Computed values

Rb₂Y₂Te₃Se (space group #156)
functional: r²SCAN+rVV10
⟨V_Bader⟩(Rb): 29.2 Å3
⟨V_Bader⟩(Y): 16.3 Å3
⟨V_Bader⟩(Te): 48.7 Å3
⟨V_Bader⟩(Se): 41.4 Å3

MgPd₃Al₂ (space group #123)
functional: r²SCAN
⟨V_Bader⟩(Mg): 5.8 Å3
⟨V_Bader⟩(Pd): 23.4 Å3
⟨V_Bader⟩(Al): 6.4 Å3

P₄N₄Br₈ (space group #86)
functional: r²SCAN+rVV10
principal component of the electric field gradient at the phosphorus site: 5.04 ×10²¹ V/m²
asymmetry parameter of the electric field gradient at P: 0.96
principal component of the electric field gradient at the nitrogen site: 6.19 ×10²¹ V/m²
asymmetry parameter of the electric field gradient at N: 0.35
magnitude of C_Q(N): 3.06 MHz
N NQR frequency ν_NQR (highest line): 2.57 MHz

Mn₃Ir₄Al (space group #47)
functional: r²SCAN
ρλ along the worst axis: 824 ×10⁻¹⁶ Ω m²

ScSe₂S (space group #63)
functional: r²SCAN+rVV10
⟨V_Bader⟩(Sc): 10.5 Å3
⟨V_Bader⟩(Se): 22.9 Å3
⟨V_Bader⟩(S): 23.9 Å3

SrRh6SiBi3 (space group P-6m2)
functional: r²SCAN
unscreened Drude plasma energy: 3.11 eV
unscreened plasma energy (minimum over polarisation directions): 2.90 eV
first (lowest) plasmon energy: 15.40 eV
solar absorptance of an opaque sample: 43 %
luminous transmittance T_lum for a 10 nm thin film: 20 %
spectral width of the indefinite-permittivity range: 0.00 eV

Ba₃AgAl₄ (space group #59)
functional: r²SCAN
ε′(633 nm): 0.62
absorptive part ε_2 of the complex permittivity for 633 nm light: 17

Fr2NaCaF6 (space group Fm-3m)
functional: HSE06
largest sphere-integrated F moment magnitude: 0.15 μ_B